Relaxed structures from a DFT study of interstitial H near the interface of SiO2 on relaxed Si0.25Ge0.75(001)

They can include metastable forms and reference structures, such as a clean host or a free molecule. Learned potentials proposed many of the starting structures, and made any amorphous part.

A periodic cell (Ge70H5O72Si66, net moment 1 μB), relaxed in HSE06:
213
Lattice="11.2212 0 0 0 11.2212 0 0.0683 0.5976 30.4881" pbc="T T T"
O 10.59 5.544 0.101
O 11.159 0.299 0.367
O 3.627 11.16 0.395
Ge 6.716 1.167 0.493
Ge 1.695 7.399 0.47
O 5.386 9.3 0.46
Si 4.818 4.814 0.72
Si 6.698 6.37 0.726
Si 0.989 1.473 0.804
Si 10.11 10.353 0.827
Si 9.65 4.464 0.87
Si 5.901 8.367 1.709
Si 2.807 0.373 1.774
Ge 5.695 2.923 1.924
Ge 2.926 5.804 1.873
Ge 0.131 8.622 1.946
Ge 8.369 0.174 2.029
Ge 11.069 3.023 2.106
Ge 8.328 5.709 2.304
Ge 1.665 10.008 3.241
Ge 4.185 1.603 3.323
Ge 1.474 4.394 3.329
Ge 4.326 7.254 3.277
Ge 7.068 9.815 3.32
Ge 9.883 7.23 3.377
Ge 9.733 1.575 3.52
Ge 7.033 4.17 3.592
Ge 0.15 0.128 4.649
Si 2.945 8.617 4.732
Ge 5.597 11.303 4.686
Si 2.846 3.009 4.755
Ge 5.59 5.742 4.788
Ge 0.048 5.777 4.769
Si 8.504 8.557 4.769
Si 8.464 2.925 5
Si 10.116 9.779 5.931
Ge 1.452 1.59 6.126
Ge 1.509 7.206 6.11
Ge 7.08 7.171 6.143
Ge 6.929 1.56 6.19
Si 4.165 4.39 6.174
Si 9.87 4.388 6.2
Si 4.236 9.977 6.153
H 9.257 10.763 6.831
Ge 2.857 0.165 7.547
Ge 5.634 8.598 7.535
Ge 0.03 2.984 7.559
Ge 5.554 3.01 7.562
Ge 2.826 5.774 7.564
Ge 8.463 5.766 7.581
Ge 0.091 8.55 7.554
Ge 8.16 0.414 7.882
Ge 4.197 1.596 9.021
Ge 1.428 4.369 9.006
Ge 7.045 4.351 8.995
Ge 4.215 7.213 8.979
Ge 9.825 7.215 8.999
Ge 1.451 9.99 8.997
Ge 9.847 1.669 9.072
Ge 6.963 9.944 9.085
Si 2.831 3.01 10.406
Si 8.458 3.031 10.437
Ge 5.601 5.774 10.38
Ge 11.202 5.757 10.406
Si 2.846 8.605 10.398
Si 8.431 8.604 10.404
Ge 11.235 11.387 10.418
Ge 5.58 11.394 10.464
Si 9.794 9.981 11.747
Ge 1.445 1.631 11.807
Ge 7.069 1.62 11.803
Si 4.201 4.386 11.77
Si 9.803 4.382 11.818
Ge 1.441 7.173 11.759
Ge 7.014 7.203 11.779
Si 4.187 9.979 11.801
Ge 11.167 8.561 13.091
Ge 11.225 3.035 13.227
Ge 5.64 3.075 13.169
Ge 2.815 5.734 13.207
Ge 8.403 5.764 13.173
Ge 5.567 8.592 13.201
Ge 2.867 11.407 13.184
Ge 8.472 11.385 13.19
Ge 1.359 9.975 14.441
Ge 4.322 1.629 14.587
Ge 9.825 1.622 14.641
Ge 9.819 7.124 14.57
Ge 4.122 7.205 14.648
Ge 7.072 9.941 14.585
Ge 1.436 4.365 14.733
Ge 6.98 4.48 14.694
Si 2.641 8.614 15.928
Si 8.494 8.557 15.945
Si 2.87 2.895 16.049
Si 8.413 3.038 15.992
Ge 0.061 11.371 15.966
Ge 5.743 11.39 15.999
Ge 11.225 5.84 16.136
Ge 5.552 5.937 16.153
Ge 3.754 10.394 17.029
Si 2.028 0.885 17.122
Si 10.295 9.536 17.121
Si 7.204 1.569 17.346
Si 0.814 7.855 17.266
Si 4.256 4.309 17.387
Si 7.053 7.403 17.435
Ge 9.899 4.22 17.485
H 10.919 3.174 17.961
O 8.402 0.923 18.298
O 7.752 6.293 18.383
Si 5.533 2.679 18.542
O 3.296 5.085 18.511
O 6.481 8.556 18.47
H 3.958 10.038 18.5
O 9.874 9.963 18.657
O 1.845 0.836 18.78
O 1.003 7.717 18.912
O 4.347 1.621 18.962
Si 8.879 5.51 19.229
Si 8.992 11.102 19.386
Si 2.919 1.601 19.718
O 0.894 5.232 19.656
Si 2.382 4.638 19.771
O 9.941 6.606 19.793
O 2.278 3.058 19.873
O 6.198 3.18 19.928
Si 0.32 6.711 19.979
Si 6.643 9.174 19.959
O 7.691 10.395 20.044
O 9.954 0.627 20.476
O 8.141 4.825 20.505
O 5.199 9.703 20.494
Si 6.702 4.264 20.99
O 7.138 8.028 21.008
O 5.58 5.424 21.062
O 3.185 0.997 21.174
O 2.984 5.143 21.168
O 3.979 7.521 21.28
O 0.669 7.159 21.485
Si 4.224 5.987 21.716
Si 4.417 9.006 21.738
Si 10.559 11.476 21.943
O 3.123 9.838 22.2
O 10.067 9.96 22.169
O 0.948 11.471 22.177
O 6.862 3.493 22.386
Si 2.554 11.353 22.369
Si 6.93 8.015 22.616
O 5.535 8.809 22.921
O 9.909 1.242 23.034
Si 0.499 6.902 23.066
O 6.892 6.501 23.161
O 4.212 5.84 23.323
O 11.013 5.483 23.368
O 8.142 8.706 23.377
Si 9.667 9.151 23.493
O 10.737 7.99 23.713
O 3.095 0.657 23.801
O 1.916 6.992 23.818
Si 6.575 3.052 23.905
O 5.205 2.221 24.045
O 7.729 2.022 24.359
Si 9.338 1.956 24.361
O 9.88 3.451 24.372
Si 3.198 6.303 24.498
Si 10.137 4.997 24.635
Si 7.168 5.926 24.652
O 6.556 4.426 24.781
O 8.766 5.827 24.823
O 9.688 10.07 24.782
Si 4.092 1.38 24.857
O 2.798 5.003 25.349
O 3.923 7.38 25.452
O 9.811 1.212 25.718
O 3.212 2.437 25.689
O 6.521 6.984 25.705
O 4.768 11.573 25.926
O 10.978 5.173 25.994
Si 10.238 10.905 26.004
O 0.63 10.78 26.115
Si 3.228 3.872 26.405
Si 5.189 7.588 26.437
O 5.225 9.155 26.853
O 4.66 4.195 27.071
Si 4.528 10.585 27.201
O 9.598 10.285 27.355
O 2.923 10.449 27.378
Si 1.436 11.028 27.501
O 2.197 3.835 27.62
Si 10.738 5.086 27.578
O 1.325 1.377 27.812
O 5.015 6.713 27.787
O 9.237 5.593 27.931
O 10.947 3.561 28.122
Si 5.248 5.165 28.213
O 6.81 4.76 28.322
O 0.591 6.091 28.265
Si 1.176 2.868 28.38
O 5.086 11.158 28.628
Si 10.318 9.743 28.695
O 0.655 10.219 28.665
O 10.359 8.148 28.876
Si 8.083 5.429 29.047
Si 0.191 7.066 29.498
H 7.48 2.323 29.746
O 4.541 4.969 29.652
O 7.546 6.818 29.732
O 1.546 2.845 29.943
O 9.515 10.383 29.934
O 8.691 4.46 30.213
Si 5.145 11.337 30.262
H 2.767 9.013 30.416

A periodic cell (Ge70H5O72Si66, charge -1), relaxed in HSE06:
213
Lattice="11.2212 0 0 0 11.2212 0 0.0683 0.5976 30.4881" pbc="T T T"
O 10.556 5.583 0.094
O 11.132 0.309 0.361
O 3.591 11.138 0.421
Ge 6.69 1.174 0.497
Ge 1.677 7.419 0.495
O 5.38 9.302 0.464
Si 4.81 4.831 0.737
Si 0.968 1.475 0.807
Si 6.69 6.391 0.756
Si 10.087 10.361 0.842
Si 9.638 4.516 0.907
Si 5.896 8.388 1.733
Si 2.773 0.375 1.801
Ge 5.687 2.936 1.929
Ge 2.918 5.821 1.886
Ge 8.335 0.174 2.035
Ge 0.098 8.626 1.972
Ge 11.062 3.047 2.095
Ge 8.33 5.776 2.353
Ge 4.176 1.61 3.319
Ge 1.465 4.407 3.332
Ge 4.315 7.272 3.294
Ge 1.609 10.018 3.279
Ge 7.085 9.793 3.364
Ge 9.715 1.597 3.491
Ge 9.843 7.323 3.482
Ge 7.026 4.195 3.595
Ge 0.086 0.159 4.668
Si 2.916 8.62 4.748
Ge 5.58 11.292 4.665
Si 2.854 3.026 4.753
Ge 0.021 5.779 4.765
Ge 5.603 5.771 4.806
Si 8.604 8.771 4.948
Si 8.441 2.922 4.99
Ge 1.451 1.608 6.093
Ge 1.485 7.183 6.119
Ge 7.121 7.227 6.106
Ge 6.958 1.485 6.176
Si 4.199 4.379 6.169
Si 9.858 4.375 6.2
Si 4.229 9.972 6.156
Si 10.127 10.246 6.437
H 11.032 11.16 7.369
Ge 5.575 2.958 7.546
Ge 5.631 8.575 7.525
Ge 2.822 11.367 7.529
Ge 0.02 2.96 7.552
Ge 2.828 5.751 7.563
Ge 8.441 5.762 7.56
Ge 0.06 8.508 7.586
Ge 8.377 11.365 7.605
Ge 4.187 1.563 8.999
Ge 9.812 1.572 8.983
Ge 1.424 4.34 8.993
Ge 7.047 4.325 8.977
Ge 4.218 7.19 8.972
Ge 9.824 7.158 9.011
Ge 1.456 9.938 8.995
Ge 7.011 9.942 9.01
Si 2.832 2.982 10.393
Si 8.472 2.978 10.385
Ge 5.604 5.743 10.365
Ge 11.21 5.716 10.411
Si 2.87 8.583 10.4
Si 8.427 8.58 10.381
Ge 5.613 11.369 10.413
Ge 11.231 11.359 10.381
Ge 1.451 7.148 11.748
Si 9.801 9.955 11.725
Ge 1.445 1.589 11.782
Ge 7.076 1.597 11.776
Si 9.811 4.322 11.791
Si 4.202 4.358 11.755
Ge 7.024 7.174 11.76
Si 4.233 9.952 11.774
Ge 5.646 3.046 13.149
Ge 8.415 5.723 13.144
Ge 11.173 8.537 13.074
Ge 11.233 2.993 13.212
Ge 2.819 5.706 13.196
Ge 5.587 8.563 13.192
Ge 2.89 11.376 13.151
Ge 8.477 11.358 13.168
Ge 1.378 9.946 14.417
Ge 9.826 7.092 14.548
Ge 4.328 1.601 14.57
Ge 9.831 1.589 14.627
Ge 4.13 7.18 14.633
Ge 7.086 9.915 14.575
Ge 1.439 4.333 14.718
Ge 6.988 4.452 14.674
Si 8.506 8.527 15.933
Si 2.65 8.588 15.917
Ge 0.076 11.341 15.946
Si 2.875 2.867 16.036
Si 8.418 3.01 15.977
Ge 5.751 11.365 15.987
Ge 11.232 5.815 16.121
Ge 5.561 5.913 16.137
Ge 3.761 10.369 17.019
Si 2.036 0.86 17.114
Si 10.308 9.51 17.107
Si 7.208 1.548 17.334
Si 0.822 7.829 17.254
Si 4.259 4.288 17.369
Si 7.059 7.382 17.422
Ge 9.901 4.199 17.47
H 10.917 3.157 17.964
O 8.403 0.907 18.298
O 7.75 6.277 18.385
Si 5.538 2.663 18.527
O 3.301 5.066 18.5
O 6.487 8.536 18.462
H 3.961 10.019 18.492
O 9.889 9.948 18.645
O 1.855 0.816 18.778
O 1.01 7.695 18.907
O 4.36 1.602 18.962
Si 8.883 5.488 19.215
Si 9.004 11.084 19.374
Si 2.929 1.586 19.71
O 0.9 5.212 19.659
Si 2.391 4.622 19.76
O 9.945 6.583 19.788
O 2.289 3.043 19.868
O 6.195 3.178 19.916
Si 6.653 9.156 19.948
Si 0.323 6.692 19.972
O 7.708 10.369 20.04
O 9.963 0.612 20.469
O 8.148 4.809 20.5
O 5.211 9.692 20.488
Si 6.703 4.258 20.978
O 7.141 8.01 21.002
O 5.588 5.426 21.056
O 3.194 0.992 21.173
O 2.994 5.133 21.156
O 3.981 7.517 21.28
O 0.664 7.143 21.482
Si 4.229 5.981 21.709
Si 4.427 9.001 21.733
Si 10.568 11.474 21.937
O 3.136 9.837 22.2
O 10.072 9.961 22.175
O 0.957 11.465 22.175
O 6.852 3.489 22.377
Si 2.564 11.351 22.369
Si 6.935 8.003 22.608
O 5.544 8.803 22.916
O 9.923 1.251 23.024
Si 0.502 6.898 23.065
O 6.892 6.492 23.161
O 4.213 5.831 23.317
O 11.017 5.484 23.385
O 8.15 8.691 23.365
Si 9.67 9.148 23.495
O 10.747 7.993 23.713
O 3.1 0.657 23.803
O 1.923 6.992 23.809
Si 6.577 3.05 23.898
O 5.211 2.214 24.045
O 7.736 2.023 24.342
Si 9.345 1.958 24.353
O 9.885 3.454 24.379
Si 3.205 6.305 24.493
Si 10.138 5 24.652
Si 7.166 5.924 24.656
O 6.558 4.422 24.778
O 8.764 5.828 24.826
O 9.671 10.064 24.786
Si 4.095 1.383 24.862
O 2.805 5.013 25.354
O 3.931 7.39 25.436
O 9.81 1.21 25.708
O 3.219 2.451 25.683
O 6.52 6.987 25.703
O 4.766 11.58 25.936
O 10.966 5.18 26.015
Si 10.229 10.902 26.005
O 0.62 10.771 26.104
Si 3.232 3.88 26.413
Si 5.187 7.595 26.436
O 5.222 9.162 26.85
O 4.661 4.202 27.083
Si 4.518 10.588 27.211
O 9.588 10.3 27.358
O 2.91 10.444 27.357
Si 1.428 11.033 27.49
O 2.192 3.84 27.617
Si 10.729 5.091 27.604
O 1.325 1.387 27.773
O 5.004 6.72 27.78
O 9.228 5.591 27.96
O 10.944 3.561 28.129
Si 5.244 5.178 28.229
O 6.806 4.781 28.339
O 0.589 6.091 28.283
Si 1.174 2.865 28.379
O 5.052 11.159 28.642
Si 10.312 9.757 28.7
O 0.646 10.245 28.663
O 10.369 8.161 28.845
Si 8.072 5.45 29.083
Si 0.191 7.087 29.505
H 7.442 2.317 29.733
O 4.529 4.993 29.66
O 7.531 6.844 29.75
O 1.552 2.819 29.934
O 9.506 10.381 29.939
O 8.667 4.494 30.263
Si 5.116 11.341 30.286
H 2.74 9.039 30.431

A periodic cell (Ge70H5O72Si66, charge -1), relaxed in HSE06:
213
Lattice="11.2212 0 0 0 11.2212 0 0.0683 0.5976 30.4881" pbc="T T T"
O 10.568 5.567 0.107
O 11.138 0.312 0.346
O 3.583 11.118 0.447
Ge 6.681 1.176 0.506
Ge 1.678 7.42 0.499
O 5.38 9.295 0.46
Si 4.809 4.829 0.728
Si 6.691 6.384 0.74
Si 0.97 1.478 0.802
Si 10.091 10.37 0.832
Si 9.637 4.497 0.903
Si 5.893 8.373 1.722
Si 2.761 0.379 1.816
Ge 5.676 2.939 1.936
Ge 2.919 5.816 1.885
Ge 8.352 0.19 2.034
Ge 0.109 8.648 1.971
Ge 11.061 3.033 2.104
Ge 8.319 5.758 2.336
Ge 4.167 1.61 3.324
Ge 1.467 4.397 3.331
Ge 4.314 7.272 3.289
Ge 7.06 9.82 3.325
Ge 1.594 10.032 3.322
Ge 9.872 7.28 3.431
Ge 9.717 1.6 3.524
Ge 7.02 4.195 3.596
Si 2.926 8.622 4.748
Ge 5.587 11.311 4.668
Ge 0.043 0.137 4.752
Si 2.834 3.008 4.766
Ge 0.043 5.779 4.765
Ge 5.58 5.753 4.799
Si 8.493 8.624 4.836
Si 8.439 2.94 4.997
Ge 1.442 1.596 6.145
Ge 1.479 7.213 6.113
Si 4.247 9.978 6.147
Ge 6.98 1.482 6.179
Si 4.182 4.37 6.18
Si 9.868 4.391 6.194
Ge 7.076 7.178 6.152
Si 9.868 9.989 6.189
Ge 2.885 0.17 7.542
Ge 5.646 8.607 7.547
Ge 0.044 3.017 7.568
Ge 5.595 2.965 7.551
Ge 2.828 5.778 7.565
Ge 8.476 5.773 7.586
Ge 0.051 8.59 7.557
Ge 8.458 11.363 7.577
Ge 4.206 1.605 9.03
Ge 9.792 1.66 8.956
Ge 7.05 4.348 8.986
Ge 1.465 4.361 9.024
Ge 4.242 7.193 8.978
Ge 9.844 7.209 9.016
Ge 1.544 9.925 8.964
Ge 7.066 9.965 9.009
H 10.02 10.124 9.036
Ge 10.944 11.07 10.095
Si 2.806 2.958 10.444
Si 8.464 3.012 10.396
Ge 5.598 5.736 10.381
Ge 11.22 5.739 10.402
Si 2.902 8.579 10.405
Si 8.424 8.577 10.412
Ge 5.637 11.382 10.403
Ge 1.321 1.474 11.655
Ge 7.089 1.605 11.786
Si 4.194 4.35 11.758
Si 9.832 4.339 11.797
Ge 1.456 7.164 11.755
Ge 7.015 7.172 11.764
Si 9.756 9.917 11.808
Si 4.246 9.976 11.776
Ge 8.423 5.732 13.145
Ge 11.194 8.546 13.113
Ge 2.877 11.431 13.099
Ge 0.061 2.982 13.167
Ge 5.651 3.054 13.156
Ge 2.825 5.714 13.201
Ge 5.589 8.574 13.192
Ge 8.483 11.382 13.209
Ge 1.419 9.976 14.41
Ge 4.329 1.597 14.563
Ge 9.858 1.631 14.622
Ge 9.837 7.09 14.56
Ge 4.134 7.194 14.635
Ge 7.082 9.926 14.587
Ge 1.435 4.336 14.71
Ge 6.999 4.459 14.676
Si 8.515 8.537 15.933
Si 2.662 8.605 15.922
Ge 0.091 11.359 15.932
Si 2.883 2.877 16.026
Si 8.431 3.023 15.982
Ge 5.752 11.375 15.997
Ge 11.246 5.819 16.131
Ge 5.57 5.923 16.133
Ge 3.767 10.381 17.033
Si 2.044 0.873 17.113
Si 10.32 9.529 17.095
Si 7.217 1.557 17.334
Si 0.829 7.843 17.252
Si 4.266 4.296 17.362
Si 7.069 7.389 17.422
Ge 9.91 4.209 17.479
H 10.919 3.162 17.98
O 8.411 0.924 18.306
O 7.756 6.285 18.391
Si 5.547 2.675 18.521
O 3.311 5.072 18.499
O 6.495 8.543 18.463
H 3.96 10.03 18.508
O 9.904 9.967 18.636
O 1.858 0.835 18.777
O 1.012 7.712 18.907
O 4.364 1.62 18.964
Si 8.891 5.497 19.219
Si 9.016 11.095 19.371
Si 2.934 1.6 19.709
O 0.908 5.227 19.656
Si 2.397 4.634 19.758
O 9.95 6.595 19.795
O 2.292 3.055 19.88
O 6.202 3.189 19.914
Si 6.665 9.163 19.946
Si 0.329 6.706 19.969
O 7.726 10.372 20.04
O 9.973 0.62 20.472
O 8.155 4.819 20.507
O 5.227 9.704 20.492
Si 6.71 4.265 20.977
O 7.149 8.016 21.003
O 5.596 5.433 21.06
O 3.199 1.001 21.172
O 2.998 5.147 21.156
O 3.991 7.527 21.277
O 0.672 7.152 21.482
Si 4.235 5.991 21.706
Si 4.438 9.01 21.73
Si 10.576 11.479 21.937
O 3.146 9.844 22.199
O 10.081 9.966 22.177
O 0.965 11.469 22.179
O 6.855 3.494 22.378
Si 2.572 11.357 22.365
Si 6.942 8.009 22.608
O 5.551 8.808 22.919
O 9.931 1.252 23.029
Si 0.508 6.904 23.062
O 6.901 6.499 23.165
O 4.219 5.842 23.316
O 11.024 5.489 23.385
O 8.156 8.697 23.368
Si 9.676 9.151 23.494
O 10.752 7.996 23.715
O 3.108 0.659 23.802
O 1.927 6.999 23.812
Si 6.583 3.055 23.898
O 5.219 2.216 24.054
O 7.744 2.03 24.343
Si 9.351 1.962 24.354
O 9.896 3.456 24.384
Si 3.21 6.311 24.491
Si 10.146 5.003 24.65
Si 7.173 5.928 24.656
O 6.564 4.427 24.78
O 8.771 5.83 24.831
O 9.678 10.066 24.787
Si 4.098 1.384 24.862
O 2.809 5.017 25.352
O 3.935 7.392 25.442
O 9.811 1.212 25.713
O 3.218 2.451 25.681
O 6.527 6.989 25.708
O 4.763 11.582 25.944
O 10.976 5.183 26.014
Si 10.23 10.905 26.006
O 0.622 10.776 26.112
Si 3.234 3.882 26.407
Si 5.193 7.597 26.438
O 5.226 9.163 26.861
O 4.664 4.2 27.077
Si 4.516 10.588 27.216
O 9.59 10.295 27.359
O 2.91 10.438 27.366
Si 1.429 11.03 27.497
O 2.196 3.84 27.615
Si 10.737 5.09 27.6
O 1.332 1.383 27.791
O 5.012 6.719 27.783
O 9.234 5.588 27.955
O 10.95 3.561 28.13
Si 5.247 5.173 28.223
O 6.809 4.772 28.335
O 0.59 6.092 28.289
Si 1.181 2.868 28.38
Si 10.31 9.751 28.701
O 0.645 10.235 28.667
O 5.043 11.164 28.652
O 10.361 8.155 28.863
Si 8.077 5.44 29.072
Si 0.188 7.081 29.514
H 7.426 2.318 29.739
O 4.532 4.984 29.654
O 7.537 6.836 29.739
O 1.558 2.832 29.937
O 9.504 10.382 29.938
O 8.672 4.482 30.252
Si 5.106 11.337 30.295
H 2.744 9.031 30.428

A periodic cell (Ge70H5O72Si66, charge +1), relaxed in HSE06:
213
Lattice="11.2212 0 0 0 11.2212 0 0.0683 0.5976 30.4881" pbc="T T T"
O 10.568 5.586 0.119
O 11.124 0.329 0.356
O 3.58 11.124 0.444
Ge 6.672 1.178 0.481
Ge 1.669 7.428 0.462
O 5.371 9.306 0.463
Si 4.793 4.833 0.71
Si 6.679 6.384 0.722
Si 0.964 1.494 0.787
Si 10.08 10.378 0.811
Si 9.631 4.509 0.887
Si 5.882 8.374 1.708
Si 2.753 0.388 1.799
Ge 5.671 2.942 1.908
Ge 2.903 5.828 1.859
Ge 0.106 8.656 1.938
Ge 8.336 0.194 2.013
Ge 11.054 3.048 2.094
Ge 8.307 5.763 2.323
Ge 4.162 1.621 3.304
Ge 1.459 4.417 3.315
Ge 4.294 7.273 3.274
Ge 7.048 9.826 3.308
Ge 1.584 10.033 3.299
Ge 9.86 7.298 3.393
Ge 9.705 1.606 3.494
Ge 7.004 4.197 3.573
Ge 5.565 11.308 4.649
Ge 0.033 0.144 4.716
Si 2.829 3.019 4.741
Ge 0.033 5.816 4.738
Si 2.916 8.634 4.734
Ge 5.564 5.753 4.773
Si 8.477 8.62 4.811
Si 8.436 2.95 4.968
Ge 6.961 1.501 6.139
Ge 1.438 1.592 6.105
Si 9.851 4.426 6.149
Ge 1.473 7.234 6.109
Ge 7.058 7.178 6.125
Si 4.228 9.983 6.145
Si 9.867 9.986 6.146
Si 4.171 4.373 6.159
Ge 2.854 0.176 7.537
Ge 5.581 2.969 7.536
Ge 0.066 3.062 7.49
Ge 5.633 8.599 7.526
Ge 8.398 11.31 7.511
Ge 2.821 5.78 7.552
Ge 8.455 5.779 7.561
Ge 0.018 8.593 7.55
Ge 9.608 1.813 8.731
Ge 4.215 1.582 9.007
Ge 1.446 4.374 9.012
Ge 7.027 4.361 8.966
Ge 4.239 7.187 8.966
Ge 9.834 7.192 8.998
Ge 1.52 9.912 8.971
Ge 7.043 9.947 9.008
H 10.626 0.909 9.662
Si 2.86 2.998 10.393
Si 8.419 3.024 10.406
Ge 11.22 5.748 10.404
Ge 5.608 5.759 10.379
Si 2.894 8.553 10.401
Si 8.436 8.574 10.386
Ge 5.636 11.376 10.405
Ge 0.269 11.142 10.665
Ge 7.082 1.587 11.792
Si 9.836 4.334 11.779
Si 4.221 4.365 11.773
Ge 1.465 7.146 11.765
Ge 7.035 7.175 11.777
Si 9.778 9.902 11.801
Si 4.253 9.953 11.763
Ge 1.537 1.644 11.874
Ge 11.197 8.508 13.126
Ge 11.238 3.012 13.238
Ge 5.668 3.052 13.166
Ge 2.837 5.708 13.214
Ge 8.431 5.716 13.151
Ge 5.596 8.566 13.199
Ge 2.955 11.371 13.197
Ge 8.488 11.372 13.203
Ge 1.403 9.952 14.435
Ge 4.374 1.608 14.608
Ge 9.837 7.063 14.581
Ge 4.146 7.183 14.647
Ge 7.092 9.915 14.589
Ge 9.848 1.598 14.655
Ge 1.458 4.343 14.742
Ge 7.008 4.456 14.692
Si 8.517 8.523 15.937
Si 2.67 8.59 15.933
Si 2.897 2.869 16.049
Si 8.436 3.02 16
Ge 0.098 11.344 15.958
Ge 5.776 11.36 16.019
Ge 5.576 5.915 16.148
Ge 11.247 5.804 16.158
Ge 3.78 10.369 17.039
Si 2.057 0.862 17.127
Si 10.318 9.511 17.111
Si 0.837 7.833 17.266
Si 7.225 1.554 17.356
Si 4.273 4.294 17.388
Si 7.072 7.381 17.435
Ge 9.919 4.189 17.51
H 10.936 3.135 17.973
O 8.43 0.91 18.29
O 7.769 6.26 18.367
O 3.305 5.085 18.488
O 6.502 8.535 18.461
H 3.982 10.011 18.507
Si 5.549 2.666 18.551
O 9.896 9.95 18.639
O 1.868 0.816 18.778
O 1.019 7.711 18.91
O 4.365 1.606 18.963
Si 8.892 5.496 19.239
Si 9.016 11.086 19.381
O 0.906 5.23 19.644
Si 2.933 1.597 19.719
O 2.291 3.055 19.832
Si 2.395 4.636 19.756
O 9.953 6.602 19.778
O 6.22 3.179 19.926
Si 0.331 6.707 19.981
Si 6.66 9.158 19.954
O 7.711 10.376 20.026
O 9.976 0.616 20.464
O 8.153 4.823 20.515
O 5.215 9.693 20.477
Si 6.709 4.265 20.998
O 7.151 8.014 21.002
O 5.589 5.426 21.05
O 3.19 1.014 21.182
O 2.999 5.135 21.151
O 3.983 7.519 21.267
O 0.672 7.155 21.484
Si 4.231 5.987 21.708
Si 4.426 9.003 21.725
Si 10.569 11.476 21.941
O 3.136 9.844 22.181
O 10.065 9.964 22.165
O 0.957 11.466 22.176
O 6.854 3.496 22.391
Si 2.562 11.354 22.371
Si 6.937 8.006 22.611
O 5.543 8.806 22.907
O 9.914 1.252 23.02
Si 0.505 6.911 23.069
O 6.89 6.495 23.162
O 4.214 5.839 23.313
O 11.021 5.495 23.379
O 8.149 8.695 23.369
Si 9.668 9.155 23.491
O 10.749 8.005 23.713
O 3.102 0.65 23.804
O 1.928 7.006 23.808
Si 6.576 3.053 23.913
O 5.206 2.223 24.057
Si 9.341 1.964 24.348
O 7.732 2.023 24.353
O 9.877 3.462 24.358
Si 3.206 6.312 24.49
Si 10.137 5.004 24.638
Si 7.17 5.929 24.657
O 6.561 4.428 24.789
O 8.768 5.838 24.826
O 9.674 10.08 24.776
Si 4.088 1.383 24.862
O 2.8 5.016 25.344
O 3.933 7.39 25.441
O 9.82 1.226 25.707
O 3.2 2.445 25.681
O 6.525 6.991 25.709
O 4.754 11.581 25.942
O 10.967 5.169 26.006
Si 10.227 10.915 25.996
O 0.617 10.777 26.114
Si 3.219 3.879 26.396
Si 5.191 7.597 26.435
O 5.22 9.162 26.865
O 4.649 4.194 27.074
Si 4.508 10.585 27.206
O 9.578 10.305 27.348
O 2.903 10.435 27.378
Si 1.423 11.027 27.498
O 2.179 3.846 27.606
Si 10.724 5.082 27.587
O 1.325 1.378 27.808
O 5.008 6.718 27.782
O 9.223 5.587 27.95
O 10.935 3.559 28.136
Si 5.231 5.171 28.21
O 6.791 4.763 28.346
O 0.571 6.091 28.282
Si 1.17 2.87 28.37
O 5.039 11.166 28.646
Si 10.295 9.758 28.684
O 0.632 10.232 28.669
O 10.336 8.162 28.863
Si 8.064 5.439 29.059
Si 0.166 7.086 29.492
O 4.512 4.987 29.648
H 7.434 2.333 29.732
O 7.53 6.837 29.735
O 1.552 2.849 29.934
O 9.49 10.39 29.928
O 8.664 4.49 30.25
Si 5.096 11.339 30.275
H 2.75 9.043 30.428
